Mo(110) with adsorbed CH3CCCCH was studied in rev-vdW-DF2 (remark: this method missed its lab check on binding energies), where its adsorption free energy in the harmonic approximation at 200 °C and 10 Pa equals -4.23 eV, its adsorption free energy in the harmonic approximation at 300 °C and 10 Pa equals -3.93 eV and its adsorption free energy in the harmonic approximation at 400 °C and 10 Pa equals -3.63 eV. Within hybrid DFT (HSE06), the point defect v_In in bixbyite In2O3 in Ia-3 (on In bonded to 6 O at 2.18 Å on average, magnetization 1 μB per cell at charge -2 and 0 μB per cell at charge -3, not the lowest-energy form at charge -2) (remark: one charge is never the lowest (negative U); such values missed their lab check) is found to have an E_rel (q = -2, from the q = -3 geometry) of 0.87 eV, a S (q = -2, from the q = -3 geometry) of 27, a ħω_eff, charge state q = -2, along the -2/-3 configuration coordinate of 28 meV, an E_rel (q = -3, from the q = -2 geometry) of 1.16 eV, a S (q = -3, from the q = -2 geometry) of 32 and a ħω_eff, charge state q = -3, along the -2/-3 configuration coordinate of 32 meV. ZrO2, tetragonal, S.G. P42/nmc, 3.12% of cation sites occupied by Si (0 GPa, Zr31SiO64 quasirandom supercell, single configuration) was studied in r2SCAN+rVV10, where its average Bader charge of Si equals 3.30 e, its average Bader charge of Zr equals 2.70 e and its average Bader charge of O equals -1.36 e. The reaction GaCl(g) + H* → GaHCl* (insertion in a surface bond) at a surface Ga atom on H-covered GaN(0001) (H on three top atoms in four, 1.05 nm² cell) was studied in HSE06-D3(BJ)//r2SCAN+rVV10 (remark: not checked against measurements), where its E_ads of the unreacted molecule (negative = bound) equals -1.99 eV and its reaction energy from separated reactants to product equals -1.91 eV.